Calculated properties

## thortveitite-type manganous pyrophosphate (C2/m, no. 12), manganese-site iron, sublattice concentration 1/8
r2SCAN results
remark: not the ground state
substitution energy: 1.7 eV

## AgCu2GaS4 (I-42m, no. 121), sulfur-site arsenic, sublattice concentration 1/16
r²SCAN+D3(BJ)-ATM results
remark: doubtful: it includes the strain energy of another functional's geometry
substitution energy: 1.3 eV

## GeSi12C (R3m, no. 160), germanium-site indium, sublattice concentration 1/4
PET-MAD-S 1.6 (machine-learned potential) results
substitution energy: 1.4 eV

## Heusler MnCo2Si, cobalt-site germanium, sublattice concentration 1/16
r2SCAN results
substitution energy: 2.4 eV